When Be6Nb8V [P1] (close pair) is calculated with HSE (remark: doubtful: it includes the strain energy of another functional's geometry), the interaction energy of the pair (negative for attraction) is 0.280 eV.
We ran GGA-PBEsol on the (100) surface of CaRuAsF [P4/nmm] (12.1 Å film) and found that its density of states within about 0.2 eV of the Fermi level is 0.311 states/eV per atom.
When TiPd<sub>4</sub>Al<sub>3</sub> [R-3m, no. 166] is calculated with GGA-PBEsol (remark: without LO-TO splitting), the highest zone-center phonon frequency is 283 cm⁻¹.
When a substitutional P impurity at the Se site (P<sub>Se</sub>) (site 1 of 4) in TaMoS<sub>2</sub>Se<sub>2</sub> [P3m1, no. 156] (site fraction 1/12) is calculated with r2SCAN+D3(BJ), the density of states within about 0.4 eV of the Fermi level is 0.452 states/eV per atom.
When LaCo<sub>2</sub>P<sub>2</sub> [P4/nmm, no. 129] is calculated with SOGGA (remark: doubtful: it includes the strain energy of another functional's geometry), the formation energy is -1.07 eV per atom.
We ran GGA-PBEsol on a neutral La vacancy (next to 4 La and 12 Ni) in La3Ni8Au [Cm] (36-atom cell, from the pure elements) and found that its formation energy is 1.63 eV.
We ran B1WC on a substitutional C impurity at the Ge site (C<sub>Ge</sub>) in chalcopyrite CdGeAs<sub>2</sub> (site fraction 1/8) (remark: doubtful: the run may have ended in a false, metastable or unconverged electronic or spin state) and found that its theoretical widest gap near the Fermi level is 0.204 eV and its theoretical gap between filled and empty levels is 0.204 eV. When undoped CdGeAs2 (chalcopyrite, I-42d) is measured, the band gap is 0.54 eV.
When Ag<sub>4</sub>Al<sub>5</sub>(100) [I4/mmm, no. 139] (4.3 Å slab) is calculated with LDA (remark: doubtful: it includes the strain energy of another functional's geometry), the surface energy is 1.15 J/m².
We ran r2SCAN+D3(BJ) on a neutral S-site vacancy (V<sub>S</sub>) (site 5 of 6) in ordered SnS<sub>1.2</sub>Se<sub>0.8</sub> [P3m1, no. 156] (pure-element reservoirs, 45-atom supercell) and found that its formation energy is 1.83 eV.
We ran GGA-PBEsol on a (001)-oriented film of Mn<sub>3</sub>Co<sub>2</sub> (thickness ≈ 9 Å, indexed as {11-21} in the underlying hexagonal cell, Ni substituted for the outermost Co) (remark: doubtful) and found that its net magnetic moment is 0.70 μB per atom.
When Be<sub>3</sub>ZnCd<sub>2</sub>Se<sub>3</sub>Te<sub>3</sub>(10-10) [P31m, no. 157] (12.2 Å slab) is calculated with HSE, the theoretical band gap is 2.68 eV.
We ran BEEF-vdW on BaCa<sub>2</sub>Mg [P4/mmm, no. 123] and found that its density of states within about 0.4 eV of the Fermi level is 1.260 states/eV per atom.
When a substitutional Ta impurity at the Hf site (Ta<sub>Hf</sub>) (next to 4 C and 2 N) in Hf<sub>2</sub>NbCN<sub>2</sub> [I4mm, no. 107] (site fraction 1/10) is calculated with HISS, the density of states within about 0.4 eV of the Fermi level is 0.242 states/eV per atom.
We ran GGA-PBEsol on Cs<sub>2</sub>K<sub>2</sub>HgSb<sub>2</sub>(11-20) [R-3m, no. 166] (9.1 Å slab) and found that its electron affinity is 2.34 eV.
When a substitutional Rh impurity at the In site (Rh<sub>In</sub>) in chalcopyrite CuInSe<sub>2</sub> (site fraction 1/8) is calculated with BEEF-vdW (remark: doubtful: it includes the strain energy of another functional's geometry), the substitution energy is 1.78 eV.
We ran vdW-DF2 on a substitutional Ir impurity at the Zn site (Ir<sub>Zn</sub>) in zinc-blende ZnS [F-43m, no. 216] (site fraction 1/16) and found that its substitution energy is 3.38 eV.